Simulation summary

Calculations on Zr₂MnZn (P4/mmm, No. 123) with r2SCAN yield a principal EFG component Vzz at the Zr site of -0.06 ×10²¹ V/m², a quadrupole asymmetry parameter for zirconium of 0.00, a Zr NQCC (absolute value) of 0.242 MHz, a position of the highest-frequency peak in the zirconium NQR spectrum of 0.073 MHz, a principal EFG component Vzz at the Mn site of -0.31 ×10²¹ V/m² and a quadrupole asymmetry parameter for manganese of 0.00.

With r2SCAN+rVV10, we obtain for K₃LiU₂Se₆ (C2/m, No. 12) a principal EFG component Vzz at the Li site of 0.02 ×10²¹ V/m².

With r2SCAN, we obtain for CrFeNi₂ (I-4m2, No. 119) a principal EFG component Vzz at the Cr site of -0.77 ×10²¹ V/m², a quadrupole asymmetry parameter for chromium of 0.00, a Cr NQCC (absolute value) of 2.79 MHz, a position of the highest-frequency peak in the chromium NQR spectrum of 1.39 MHz, a principal EFG component Vzz at the Fe site of -1.15 ×10²¹ V/m² and a quadrupole asymmetry parameter for iron of 0.00.

With r2SCAN+rVV10, we obtain for Rb2Ag2SnTe4 (Fmm2) a principal EFG component Vzz at the Rb site of 4.18 ×10²¹ V/m², a quadrupole asymmetry parameter for rubidium of 0.18, a Rb NQCC (absolute value) of 13.5 MHz, a position of the highest-frequency peak in the rubidium NQR spectrum of 6.79 MHz, a principal EFG component Vzz at the Ag site of -3.49 ×10²¹ V/m² and a quadrupole asymmetry parameter for silver of 0.19.